Relaxed structures from a DFT study of the reaction SiH3Cl* → SiH2Cl* + H* on Si-terminated tetragonal MoSi2(112) precovered with 4.0 PF3 per nm²

They can include metastable forms and reference structures, such as a clean host or a free molecule. Learned potentials proposed many of the starting structures, and made any amorphous part.

A slab (F15Mo24P5Si60), relaxed in rev-vdW-DF2 with the first 48 atoms held:
104
Lattice="12.8556 0 0 -3.222 9.6417 0 0 0 27.5" pbc="T T F"
Si 3.178 3.18 6
Si 9.606 3.18 6
Si -0.039 6.394 6
Si 6.389 6.394 6
Si 3.172 9.608 6
Si 9.6 9.608 6
Si 5.609 2.397 6.673
Si 12.036 2.397 6.673
Si 2.392 5.611 6.673
Si 8.82 5.611 6.673
Si -0.825 8.825 6.673
Si 5.603 8.825 6.673
Mo 1.581 1.583 7.321
Mo 8.009 1.583 7.321
Mo 4.793 4.797 7.321
Mo 11.22 4.797 7.321
Mo 1.576 8.011 7.321
Mo 8.004 8.011 7.321
Si 3.982 0.769 7.968
Si 10.41 0.769 7.968
Si 0.765 3.983 7.968
Si 7.193 3.983 7.968
Si 3.977 7.197 7.968
Si 10.404 7.197 7.968
Si 3.196 3.199 8.641
Si 9.624 3.199 8.641
Si -0.02 6.413 8.641
Si 6.407 6.413 8.641
Si 3.191 9.627 8.641
Si 9.619 9.627 8.641
Mo 5.597 2.385 9.289
Mo 12.024 2.385 9.289
Mo 2.38 5.599 9.289
Mo 8.808 5.599 9.289
Mo -0.836 8.813 9.289
Mo 5.591 8.813 9.289
Si 1.57 1.571 9.937
Si 7.997 1.571 9.937
Si 4.781 4.785 9.937
Si 11.209 4.785 9.937
Si 1.564 7.999 9.937
Si 7.992 7.999 9.937
Si 4 0.787 10.609
Si 10.428 0.787 10.609
Si 0.784 4.001 10.609
Si 7.212 4.001 10.609
Si 3.995 7.215 10.609
Si 10.423 7.215 10.609
Mo 3.178 3.188 11.267
Mo 9.635 3.163 11.323
Mo -0.016 6.398 11.29
Mo 6.39 6.42 11.343
Mo 3.191 9.603 11.295
Mo 9.583 9.621 11.311
Si 5.601 2.401 11.828
Si 8.822 5.596 11.843
Si -0.82 8.82 11.837
Si 5.531 8.852 11.802
Si 12.025 2.415 11.865
Si 2.402 5.601 11.923
Si 1.656 1.559 12.621
Si 8.121 7.976 12.604
Si 8.029 1.561 12.696
Si 4.745 4.748 12.715
Si -1.586 4.783 12.666
Si 1.603 7.984 12.665
Mo 0.813 4.016 13.141
Mo 4.022 0.784 13.166
Mo 7.226 3.975 13.154
Mo -2.394 7.215 13.17
Mo 4.007 7.232 13.277
Mo 10.481 0.86 13.374
Si 3.244 3.099 13.866
Si 9.556 3.18 13.884
Si -0.033 6.301 13.89
Si -3.154 9.48 13.906
Si 3.155 9.541 13.878
Si 6.384 6.124 13.966
Si 6.129 8.4 14.062
Si -0.191 2.16 14.305
Si 5.911 2.199 14.345
Si -0.452 8.604 14.345
Si 9.14 5.461 14.36
Si 2.507 5.295 14.524
P 10.257 0.937 15.717
P 3.778 6.906 15.714
F 8.829 1.113 16.396
F 4.755 8.041 16.434
F 10.972 2.047 16.622
F 4.444 5.777 16.646
F 2.539 7.4 16.602
F 7.517 9.352 16.614
P 5.717 1.871 16.692
P 8.591 5.464 16.717
P -0.845 8.251 16.667
F 5.834 0.455 17.346
F 7.15 5.301 17.315
F -1.078 6.811 17.263
F 8.933 6.865 17.335
F -2.085 9.009 17.269
F 4.381 2.369 17.351
F 6.747 2.646 17.586
F 9.402 4.535 17.691
F 0.244 8.766 17.672
